First-principles data

Task: estimate the DFT-PBEsol result for Mg₂AsI(112̄0) in #160 (6.6 Å film).
Answer: electron affinity 3.6 eV

Q: What does optB88-vdW give for sulfur at the nitrogen position (site 4 of 4) in SbBN₂ in #156 (1 in 16) (remark: doubtful)?
A: The density of states within about 0.4 eV of the Fermi level is 0.140 states/eV per atom.

Q: What does DFT-PBEsol give for a (110) film of TiNbRu2 (about 9 Å thick)?
A: The lattice constant a is 4.322 Å, the lattice constant b is 6.309 Å, the mean distance to the nearest neighbour is 2.602 Å and the height between the outermost atoms is 6.753 Å.

Task: estimate the DFT-HSE06 result for phosphorus on a lattice site in a sheet of C (1 in 32) (remark: doubtful).
Answer: computed widest gap near the Fermi level 0.779 eV